Calculated properties

InAl3P4 in P-43m, Bi on P's site, an ordered alloy
functional: DD-RSH-CAM
FWHM at 300 K of the luminescence from electron capture by a centre of charge +1: 0.30 eV

amorphous Ru35W65, melt-quenched
functional: r2SCAN on PBEsol geometries
remark: one sample is partly crystalline; a learned potential made the glass
density of states at the Fermi energy N(E_F): 0.74 states/(eV atom)

Si3H8* → SiH3SiH2* + SiH3* on silicon-terminated tetragonal MoSi2(112) with 14.5 preadsorbed F/nm², 1.24 nm² cell
functional: rev-vdW-DF2
remark: this method missed its lab check on clean surfaces' barriers; the surface itself rearranges; the layer rearranges into a lower form than its reference; the layer has a lower arrangement that the search missed; counts from the reactant's rearranged layer; may include a further rebuilding of the surface; no saddle, and the path may rise further
energy barrier of the proposed pathway from the adsorbed reactant: 2.55 eV

reaction H2* → 2 H* on CH3-precovered (8.5 nm⁻²), Al/Ni-terminated NiAl(110), 0.94 nm² cell
functional: r2SCAN+rVV10//rev-vdW-DF2
remark: not checked against measurements
reaction energy for separately adsorbed reactants and products: -0.51 eV

amorphous SiO2 with 1.4 free OH per nm², reaction Si* + 4 Htfac(g) → Si vacancy holding 4 H + Si(tfac)4(g) (tfac = trifluoroacetylacetonate) at a top Si atom (originally bonded to 4 O), 1.45 nm² cell
functional: RPBE//r2SCAN+rVV10
remark: r2SCAN+rVV10 missed its lab check on which materials etch; a state may be metastable; another Si also takes a fifth neighbour, which the equation doesn't show; one patch of a glass that a learned potential made; the site is in a strained three-membered ring; the surface is metastable, as it has a lower form
energy of the overall reaction per atom removed: 0.99 eV

aqueous oxidation of the Si-As bond of SiH2(OH)-AsH2 (a cluster model of arsenic-doped silicon) by peracetic acid with HF, 3 further explicit waters, etchant at 1 mol/L, its parts already together, multistep oxidation
functional: ωB97M-V/SMD//B3LYP-D4
remark: this method missed its lab check
Gibbs free energy of association of the separated reactants into the reactant complex at 25 °C: 17.0 kJ/mol
ΔG at 25 °C from the separated reactants to the first transition state (Si–O bond formation with hydrogen transfer): 69.1 kJ/mol
Gibbs free energy change for forming the intermediate adduct from the separated reactants at 25 °C: 66.7 kJ/mol
ΔG_rel(TS2) vs. separated reactants, As-O making, Si-As and O-O breaking, 2 H transfers, 25 °C: 87.8 kJ/mol
ΔG of the product complex vs. separated reactants (25 °C): -385.8 kJ/mol

W-site Ta in amorphous Ta40W35Si25, mean over sites
functional: PBEsol on r2SCAN geometries
remark: not checked against measurements; a learned potential made the glass; only 2 sites gave a value
E_sub (vs. bulk Ta and bulk W): -0.26 eV

H/4H-SiC(0001) at a coverage of one H on every surface Si site, etch step (*C)SiF3 + HF(g) + H2O(g) → *CH + H2O(g) + SiF4(g) (HF breaking the last Si-C back bond, with H2O as the proton's relay; once the site has reacted with 2 HF), 0.98 nm² cell
functional: HSE06-D3(BJ)//r2SCAN+rVV10
remark: may include the relief of strain in an etched pit; on the hexagonally stacked one of this polytype's two terraces
calculated E_g (thin slab with surface states, after the step, any gaseous product desorbed): 3.40 eV
E_HOMO − E_vac of the slab (after the step, any gaseous product desorbed): -6.39 eV
slab LUMO energy vs. vacuum after reaction, with any gas-phase product removed: -2.99 eV

the gas-phase ligand exchange SnHCl3 + SiH4 → SnH2Cl2 + SiH3Cl
functional: transition-state theory with Eckart tunneling on r2SCAN-D4//ωB97X-D3(BJ)
remark: not checked against measurements
log10 of the high-pressure-limit rate constant (cm³ molecule⁻¹ s⁻¹) at 100 °C: -31.3
log10 of the high-pressure-limit rate constant (cm³ molecule⁻¹ s⁻¹) at 200 °C: -27.4
log10 of the high-pressure-limit rate constant (cm³ molecule⁻¹ s⁻¹) at 300 °C: -24.9
log10 of the high-pressure-limit rate constant (cm³ molecule⁻¹ s⁻¹) at 400 °C: -23.0

lithium- and hafnium-codoped wurtzite GaN, with 8.33% and 16.7% of cation sites occupied, respectively, stress-free, one quasi-random Ga36Hf8Li4N48 cell, uniform polarization reversal through the layered hexagonal structure
functional: PBEsol
remark: the same calculation in r2SCAN+rVV10 missed its lab check; real films switch at far lower fields
intrinsic coercive field from the maximum slope of the switching path, forward: 21.0 MV/cm
intrinsic E_c from the steepest slope of the path (backward): 22.6 MV/cm

monoclinic gallium oxide, Fe_Ga–Zn_Ga complex, in its lowest form at each charge
functional: HSE06
remark: not checked against measurements
relaxation volume for q = -1, E_F at the VBM: 4.8 Å^3
defect relaxation volume in charge state -1 at E_F = E_CBM: -2.6 Å^3

Ir(111), with a quarter layer of O in fcc hollows (2×2), W atom (bonded to O and 4 Cl, and to O of the surface) of intact adsorbed WOCl4, coverage 0.98 per nm²
functional: r2SCAN+rVV10
remark: partly dissociated, with a bond stretched by over 18%; at best metastable, as a reacted form is lower; a bond of the surface opens
tungsten–oxygen bond length: 1.69 angstrom
min. W-Cl bond distance: 2.26 angstrom
length of the longest tungsten–chlorine bond: 2.82 angstrom
W(adsorbate)-O(surface) bond distance: 1.80 angstrom
vertical offset Δz from the highest non-H atom of the pre-adsorption surface: 2.4 angstrom

gas-phase dissociative electron attachment e⁻ + Mg(EtCp)(NH2) → Mg(EtCp) + NH2⁻
functional: r2SCAN-D4//ωB97X-D3(BJ)
remark: not checked against measurements
thermochemical threshold E_th(0 K): 2.82 eV

Cu(100) with one top-layer Cu atom replaced by Zr
functional: rev-vdW-DF2
remark: this method missed its lab check on pure metals
substitutional energy of Zr at the Cu site (μ_Zr and μ_Cu from the pure solids): 0.30 eV
segregation energy E_seg with respect to the same type of site at a depth of 5.4 Å (negative if this site is favoured): 0.00 eV

ScAl7N8 in Cm, Mn on Sc's site, an ordered alloy, with the pure elements as reservoirs
functional: rev-vdW-DF2 with HSE06 band edges
remark: not checked against measurements
defect formation energy at mid-gap: 3.35 eV
lowest-formation-energy charge state at midgap: 0.00 e

zircon (ZrSiO4), V_O–H_i complex, charge -3, C1 symmetry, local vibrational mode: the 3rd highest of 3, in a phonon gap
functional: PBEsol at r2SCAN's lattice
remark: its lab check passed, but had no case like this; may lie within the host's longitudinal optical band
harmonic vibrational wavenumber: 695 cm-1

amorphous In-Zn-O with In:Zn = 1:2, O atom (bonded to 2 In and 2 Zn; 3.95 Å from the defect) at an O vacancy (charge +2; the missing O was bonded to 1 In and 3 Zn; nearest metals Zn at 1.6 Å, Zn at 2.2 Å, Zn at 2.2 Å, In at 3.2 Å and In at 3.3 Å)
functional: LAK on r2SCAN geometries
remark: such values missed their lab check; a learned potential made the glass; includes a lasting rearrangement of the glass
¹⁷O quadrupole coupling constant (C_Q): -1.56 MHz

indium gallium zinc oxide in R3m, Ca_Ga, ordered model, charge -1
functional: HSE06 (partly with r2SCAN force constants) + T-matrix
remark: not checked against measurements; the defect's scattering is probably a little low; a charged defect's resonance can depend on the cell's size; the real, disordered material conducts heat much less well
lowest-lying phonon scattering resonance frequency, phase-shift derived, sharp or broad: 2.5 THz

polar Pca2₁ phase of HfO2 with 12.5 cat.% La and compensating vacancies on 3.12% of O sites, (001) film at +2% biaxial strain, one quasi-random Hf28La4O62 cell
functional: r2SCAN+rVV10
remark: the polar phase is strongly distorted
average effective coordination number of La: 7.1
mean La bond length: 2.442 angstrom
average effective coordination number of Hf: 6.3
mean Hf bond length: 2.132 angstrom
average effective coordination number of O: 3.1
mean O bond length: 2.146 angstrom

S/W(110) with 7.1 S atoms nm⁻² adsorbed on the originally clean surface, reaction H2S(g) → S(surface) + H2(g), 0.85 nm² cell
functional: r2SCAN+rVV10
remark: this method missed its lab check
average reaction energy from zero to this coverage: -3.08 eV

Ti in place of one Si atom 5.6 Å below the Si-terminated ZrSi2(021) surface, axes c < a < b, Ti relaxes off the site
functional: rev-vdW-DF2
z(Ti) − z(top atoms of clean surface): -5.95 angstrom
deviation of the titanium atom from the regular lattice position: 0.91 angstrom
shortest Ti–Si distance: 2.73 angstrom
shortest Ti–Zr distance: 2.75 angstrom
atoms-in-molecules (AIM) charge of titanium: 0.80 e
max. host atom displacement: 0.43 angstrom

the reaction Al(N(CH3)2)(MeCp)* → Al(N(CH3)2)* + (MeCp)* on Al-terminated D023-ZrAl3(110)
functional: rev-vdW-DF2
d_TS(Al-C), breaking bond: 2.77 angstrom
ν_imag of the transition state (magnitude, slab frozen): 58 cm-1
q_ads(TS), net Bader charge: -1.13 e
ZPE correction to E_a,fwd: -0.04 eV

near-interface Al vacancy in Al2O3/Al0.25Ga0.75N(0001), 3.4 Å into the Al0.25Ga0.75N from interface 1, the Ga face, (0001), of Al0.25Ga0.75N against Al2O3, at a site bonded to 4 N
functional: TASK
remark: one site in one model; one charge is only metastable; the defect moves or rebonds away from this site; a broken-symmetry spin state; the same calculation in HSE06 missed its lab check
+2/+1 CTL relative to the Al0.25Ga0.75N VBM: -0.18 eV

anatase (titanium dioxide), Mn_Ti, net spin 2 μB at charge +1 and 3 μB at charge 0
functional: HSE06 + one-dimensional multiphonon theory
remark: the same atoms are lower as another defect; the spin is unsure; may be a broken-symmetry spin state; the host also self-traps holes; from an extrapolated curve; such values missed their lab check badly, and real capture can be far faster
σ_p(T = 300 K) for direct multiphonon capture of a hole at a defect of charge 0: 1.5e-15 cm²
σ_p(T = 150 K) for direct multiphonon capture of a hole at a defect of charge 0: 1.6e-15 cm²
σ_p(T = 450 K) for direct multiphonon capture of a hole at a defect of charge 0: 1.5e-15 cm²
hole trapping coefficient at 300 K via direct multiphonon emission, trap charge state 0 prior to capture: 1.4e-08 cm³/s
local Arrhenius activation energy of the cross-section for capturing a hole at charge 0, near 300 K: 0.00 eV

ditantalum nitride in P-31m, Na dissolved, rich limits set by the pure elements or spontaneous vacancies, ignoring other compounds
functional: optB86b-vdW on r2SCAN geometries
remark: not checked against measurements
Ta-rich equilibrium activation enthalpy of interstitial diffusion, with its most stable site as the zero of energy: 6.76 eV
N-rich equilibrium activation enthalpy of interstitial diffusion, with its most stable site as the zero of energy: 8.31 eV

baddeleyite (zirconia), Ta_Zr, charge 0, spin 1/2, about C1 symmetry, nucleus: O with 1 Ta at 2.12 Å and 3 Zr at 2.16 to 2.27 Å, 2.12 Å from the atom with the most spin
functional: PBEsol on HSE06 geometries
¹⁷O A_iso: 1.44 MHz
anisotropic ¹⁷O hyperfine coupling constant b (A∥ = a + 2b): -2.75 MHz
net unpaired spin inside the atomic Voronoi polyhedron: 0.031 electrons

substrate-free 1L 1T-PtSe2 containing an intralayer B interstitial
functional: r2SCAN+rVV10 with spin–orbit coupling
remark: such values missed their lab check
trap level E_t − E_v (0/+): 0.05 eV
trap depth E_c − E_t (0/+): 1.34 eV
ε(+1/0) − E_vac: -5.70 eV
trap level E_t − E_v (−/0): 1.06 eV
trap depth E_c − E_t (−/0): 0.34 eV
ε(0/-1) − E_vac: -4.69 eV

clean Ge(001)-2×1, reaction SnH4(g) → SnH3* + H* (dissociative adsorption; SnH3 goes to the Sn atom and H to the Ge atom) at the two atoms of one dimer (bare Ge and bare Sn), 2.56 nm² cell
functional: transition-state theory on HSE06-D3(BJ)//r2SCAN+rVV10
remark: r2SCAN+rVV10 missed its lab check on barriers; one fragment hasn't reached its own site
log10 k (s⁻¹) for barrier crossing from the adsorbed state, 300 °C: 10.4
log10 k (s⁻¹) for barrier crossing from the adsorbed state, 400 °C: 10.6
log10 k (s⁻¹) for barrier crossing from the adsorbed state, 500 °C: 10.8

Si–Si bond-breaking reaction between HF2⁻ and SiF3-Si(SiH3)(GeH3)2, a cluster model for SiGe, in water, 3 further explicit waters, etchant at 1 mol/L, associative path
functional: ωB97M-V/SMD//B3LYP-D4
remark: this method missed its lab check
Gibbs free energy of association of the separated reactants into the reactant complex at 25 °C: 17.6 kJ/mol
ΔG of TS1 for Si-F bond formation at 25 °C with respect to the separate reactants: 18.2 kJ/mol
Gibbs energy change from the separated reactants to the first intermediate (adduct) at 25 °C: -14.0 kJ/mol
free energy of the Si–F bond-forming/H-transfer transition state TS2 at 25 °C relative to the reactants at infinite separation: 3.1 kJ/mol
relative free energy at 25 °C of the adduct formed as the second intermediate, with the sum of the isolated reactants set to zero: -13.8 kJ/mol
Gibbs free energy of intermediate 3 (bond cleaved, new group on the central atom) relative to the separated reactants at 25 °C: -4.9 kJ/mol

the third transition state in the aqueous cleavage of the Ge-O bond of Ge(OH)F2-OSiH3 (a cluster model of SiGe's oxide) by HF with H3O⁺, 3 further explicit waters, etchant at 1 mol/L, its parts already together, associative path; at this point: 2 H transfers
functional: ωB97M-V/SMD//B3LYP-D4
bond order (Wiberg) of the Ge–O linkage to the departing fragment: 0.48
IAO partial charge of the central Ge: 1.84 e
IAO-derived partial atomic charge on the O being displaced: -0.84 e

product complex of the gas-phase protonolysis Co(CH2CHCH2)(CO)3 + CH3CH(CH3)OH → Co(CH3CH(CH3)O)(CO)3 + CH3CHCH2, singlet
functional: ωB97X-V
total Hirshfeld charge of the reactant 1 fragment: 0.21 e

near-interface V_O–H complex for SiO2 on polar-face 4H-SiC, 5.0 Å into the amorphous SiO2 from interface 1, the Si face, (0001), of 4H-SiC against SiO2
functional: r2SCAN
remark: one site in one model; the same calculation in HSE06 missed its lab check
defect level (+1/0) above E_V of 4H-SiC: 1.28 eV